Simulation summary

clean (1-102) facet of α-phase Al2O3, ordered monolayer of the carboxylic acid C11H5F17O2 (R-COOH → RCOO* + H*, R = 1H,1H,2H,2H-perfluorodecyl, H* on a surface anion), 2.05 molecules per nm², 1 per cell by BEEF-vdW on rev-vdW-DF2 geometries (remark: this kind of calculation missed its lab check; such changes were mostly too negative) => coating-induced vacuum level shift without band bending -1.06 eV
hydroxylated wurtzite ZnO(0001), with 5.6 bridging OH per nm², ordered monolayer of the silanetriol C10H7F17O3Si (O-H* + R-Si(OH)3 → O-Si(OH)2R* + H2O, R = 1H,1H,2H,2H-perfluorodecyl), 2.22 molecules per nm², 2 per cell by optB88-vdW on rev-vdW-DF2 geometries (remark: this kind of calculation missed its lab check; the polar slab has an unscreened field; such changes were mostly too negative; the silanes aren't cross-linked; protons moved, so the layer isn't quite the equation's product; includes a rearrangement of the surface) => coating-induced vacuum level shift without band bending 2.47 eV
bare (111)-oriented aluminum surface, ordered monolayer of C6H6O (R-OH → RO* + ½ H2, R = phenyl), 4.15 molecules per nm², 2 per cell by optB88-vdW on rev-vdW-DF2 geometries (remark: this kind of calculation missed its lab check; such changes were mostly too negative; noisy by about 0.05 eV; a thicker slab binds a little more weakly) => work function change upon coating -0.22 eV
unpassivated θ-TaN(0001), Ta-terminated, ordered monolayer of the carboxylic acid C5H10O2 (R-COOH → RCOO* + ½ H2, R = butyl), 3.84 molecules per nm², 2 per cell by optB88-vdW on rev-vdW-DF2 geometries (remark: this kind of calculation missed its lab check; such changes were mostly too negative; noisy by about 0.05 eV; a carboxylate has bent over, and binds through its carbon too) => work function change upon coating -2.22 eV
bare β-Ga2O3(010), ordered monolayer of the phosphonic acid C8H19O3P (R-PO(OH)2 → RPO3H* + H*, R = octyl, H* on a surface anion), 1.46 molecules per nm², 1 per cell by optB88-vdW on rev-vdW-DF2 geometries (remark: this kind of calculation missed its lab check; such changes were mostly too negative; protons moved, so the layer isn't quite the equation's product) => coating-induced vacuum level shift without band bending -0.68 eV
bare rutile TiO2(110), ordered monolayer of the amine C4H11N (R-NH2 → RNH2*, R = butyl), 5.23 molecules per nm², 2 per cell by BEEF-vdW on rev-vdW-DF2 geometries (remark: this kind of calculation missed its lab check; sensitive to the slab's thickness; such changes were mostly too negative; not every molecule is bonded to the surface) => coating-induced vacuum level shift without band bending -1.77 eV
unfunctionalized GaN(10-10), ordered monolayer of the thiol C7H8S (R-SH → RS* + H*, R = benzyl, H* on a surface anion), 3.04 molecules per nm², 1 per cell by r²SCAN+rVV10 on rev-vdW-DF2 geometries (remark: this kind of calculation missed its lab check; such changes were mostly too negative) => coating-induced vacuum level shift without band bending -1.09 eV
bare rutile SnO2(110), ordered monolayer of the phosphonic acid C11H23O3P (R-PO(OH)2 → RPO3H* + H*, R = undec-10-enyl, H* on a surface anion), 4.66 molecules per nm², 2 per cell by rev-vdW-DF2 (remark: this kind of calculation missed its lab check; sensitive to the slab's thickness; such changes were mostly too negative; not every molecule is bonded to the surface; protons moved, so the layer isn't quite the equation's product) => coating-induced vacuum level shift without band bending -1.78 eV
clean hexagonal La2O3(0001) slab, ordered monolayer of the sulfonic acid C10H5F17O3S (R-SO3H → RSO3* + H*, R = 1H,1H,2H,2H-perfluorodecyl, H* on a surface anion), 2.49 molecules per nm², 1 per cell by r²SCAN+rVV10 on rev-vdW-DF2 geometries (remark: this kind of calculation missed its lab check; such changes were mostly too negative; includes a rearrangement of the surface) => coating-induced vacuum level shift without band bending -0.32 eV
bare RuAl(110), ordered monolayer of the carboxylic acid C12H24O3 (R-COOH → RCOO* + ½ H2, R = 11-hydroxyundecyl), 3.19 molecules per nm², 2 per cell by BEEF-vdW on rev-vdW-DF2 geometries (remark: this kind of calculation missed its lab check; r2SCAN+rVV10's magnetism here may be an artefact; such changes were mostly too negative) => work function change upon coating -0.98 eV
bare (110)-oriented tantalum surface, ordered monolayer of the alcohol C12H26O (R-OH → RO* + ½ H2, R = dodecyl), 4.35 molecules per nm², 1 per cell by optB88-vdW on rev-vdW-DF2 geometries (remark: this kind of calculation missed its lab check; such changes were mostly too negative; noisy by about 0.05 eV) => work function change upon coating -2.28 eV
bare (111)-oriented platinum surface, ordered monolayer of the carboxylic acid C12H24O3 (R-COOH → RCOO* + ½ H2, R = 11-hydroxyundecyl), 5 molecules per nm², 1 per cell by optB88-vdW on rev-vdW-DF2 geometries (remark: this kind of calculation missed its lab check; such changes were mostly too negative; noisy by about 0.05 eV) => work function change upon coating -2.86 eV